formula & symmetry & system & method & remark & result \\
\hline
interstitial Al in amorphous CaMgSi2O6 & - & εF = Eg/2, referenced to the VBM & HSE06 on r²SCAN geometries & not checked against measurements; a learned potential made the glass & most stable charge state 3 e \\
bare Ta(110) surface & - & reaction RuCp2 → Ru(C5H5)* + C5H5* (dissociative adsorption), 1.23 nm² simulation cell & r²SCAN+rVV10 & this method missed its lab check on barriers; a higher saddle may lie on the way; the saddle covers only a later part of the step & barrier height with respect to an intermediate 0.44 eV; ΔETS with reactants at infinite separation as reference -3.49 eV; energy barrier of the reverse step 1.60 eV \\
gaseous FeI2(CO)3 & - & name: tricarbonyldiiodoiron & B2GP-PLYP-D3(BJ)//ωB97X-D3(BJ) & not checked against measurements; a ground state's spin is unsure; spin-contaminated & vertical ionisation energy (VIE) 8.44 eV \\
iodine incorporated at one Si lattice site 1.5 Å beneath the IrSi(011) surface (Si-terminated) & - & shortest axis b, longest axis c & rev-vdW-DF2 & a whole plane shifted sideways, so it may depend on the slab's size; metastable, as the impurity lies over 1 eV lower away from the site & height of I relative to the top atomic plane of the clean surface -1.47 Å; off-center displacement of I 0.32 Å; nearest-neighbor I–Ir distance 2.58 Å; nearest-neighbor I–Si distance 2.89 Å; I Bader charge 0.34 e; Δr_max (host atoms) 0.51 Å \\
tetragonal Mo2B & I4/mcm & - & RPBE//rev-vdW-DF2 & not checked against measurements & Gibbs free energy of formation at 200 °C (harmonic approximation) -0.341 eV per atom; Gibbs free energy of formation at 300 °C (harmonic approximation) -0.343 eV per atom; Gibbs free energy of formation at 400 °C (harmonic approximation) -0.346 eV per atom \\
a free-standing (011) film of 12 cation layers cut from polar orthorhombic (Pca21) ZrO2 & - & polar axis c, 1×2 cell, with 1 × (O²⁻ added on the positive face and O²⁻ taken off on the negative face) per 76 Å² cell & r²SCAN+rVV10 & not checked against measurements & cation interlayer relaxation Δd_7,8 vs. bulk (counted from the P+ surface) -0.5 %; cation interlayer relaxation Δd_8,9 vs. bulk (counted from the P+ surface) 0.8 %; cation interlayer relaxation Δd_9,10 vs. bulk (counted from the P+ surface) -1.3 %; cation interlayer relaxation Δd_10,11 vs. bulk (counted from the P+ surface) 5.0 %; cation interlayer relaxation Δd_11,12 vs. bulk (counted from the P+ surface) -9.7 % \\
gas-phase reaction TeHCl → TeH + Cl & - & - & CCSD(T)//PBE0-D3(BJ) & spin-orbit coupling is treated only roughly & bond dissociation enthalpy, ΔH_298 237.1 kJ mol⁻¹ \\
aqueous-phase Si–N bond breaking by HCl in silicon nitride modeled by the Si(NH2)2F-NHSiH3 cluster & - & 1 M pre-complexed etchant, +3 explicit H2O, associative route, alternative to the lowest route found & LC-ωPBE-D3(BJ)/SMD//B3LYP-D4 & this method missed its lab check; ωB97M-V's Si-N barriers are far below those from measured etch rates & ΔG‡ at 25 °C (maximum rise in G from the reactants or any prior minimum) 122.6 kJ mol⁻¹ \\
tetragonal (P42/nmc) ZrO2 with N on 3.12% of the anion sites and F on 3.12% of the anion sites & - & fully relaxed Zr32O60N2F2 supercell & r²SCAN+rVV10 & not checked against measurements & K_VRH 187 GPa; VRH shear modulus 71 GPa \\
(110) face of silicon whose topmost atoms each carry a single hydrogen atom & - & Cl atom (in Cl2HMoO2; bonded to Mo; one of 2 alike) of reacted MoO2Cl2 (turned into Cl2HMoO2 (with H from the slab, on Si)), coverage 0.80 × 10¹⁴ cm⁻² & r²SCAN on r²SCAN+rVV10 geometries & other products may be lower; less sure, as electrons probably drifted into a level that the hole pulls down; a charge-transfer final state, so the main line may lie higher & net Bader charge of the core-ionized chlorine atom, core-hole charge included 0.11 e; Bader electron gain ΔN of the adsorbate in response to core ionization (overestimates the transferred charge) 0.46 \\
dangling bond of O3≡Si• type near the SiO2/Si0.75Ge0.25(110) interface (Si0.75Ge0.25 strained to Si) & - & 4.3 Å into the amorphous SiO2 from interface 2, total charge 0, reaction: Si• + H2 → Si-H + H & r2SCAN meta-GGA & one path at one site in one model; the reactants have a lower arrangement; the same calculation in HSE06 missed its lab check & Ea,fwd 0.22 eV \\
substitutional C on the Si site with added H near the SiO2/4H-SiC{0001} interface & - & 5.8 Å from the SiO2/4H-SiC(0001) Si-face interface (interface 1), on the 4H-SiC side & HISS & one site in one model; the passivant doesn't stay bonded at the defect; the same calculation in HSE06 missed its lab check & thermodynamic transition level ε(+1/0) relative to the 4H-SiC valence band maximum 1.71 eV; thermodynamic transition level ε(0/-1) relative to the 4H-SiC valence band maximum 3.17 eV \\
dissociative electron attachment to gas-phase IF7 yielding IF6⁻ + F & - & - & r²SCAN-D4//ωB97X-D3(BJ) & not checked against measurements & minimum energy thermochemically required for the reaction at 0 K -3.55 eV \\
aqueous oxidation of the Si-Si bond of SiH3-SiH3 (a cluster model of silicon) by H2O2 & - & 3 extra explicit H2O, [etchant] = 1 M, multistep oxidation pathway & PBE0-D3(BJ)/SMD//B3LYP-D4 & this method missed its lab check; the change with temperature is unreliable & log₁₀(k_TST/s⁻¹) per bond (80 °C, [etchant] = 1 M) -6.7 \\
reaction SiN(C(CH3)(NCH(CH3)2))(CH(CH3)2)* → iPr-amd* + Si* on Si-terminated CoSi2(111) & - & iPr-amd: N,N'-diisopropylacetamidinate & harmonic transition-state theory on optB88-vdW//rev-vdW-DF2 & the same calculation in rev-vdW-DF2 missed its lab check on barriers; a much lower path may exist & log10 of the forward rate constant in s⁻¹ at 200 °C -2.2; log10 of the forward rate constant in s⁻¹ at 300 °C 0.5; log10 of the forward rate constant in s⁻¹ at 400 °C 2.3; log10 kb (s⁻¹ per site, unit coverages) at 300 °C 5.2 \\
the gas-phase dissociative ionization e⁻ + Ta(NtBu)Cl3 → TaCl3⁺ + NtBu + 2 e⁻ & - & - & B2GP-PLYP-D3(BJ)//ωB97X-D3(BJ) & not checked against measurements & minimum energy thermochemically required for the reaction at 0 K 14.15 eV \\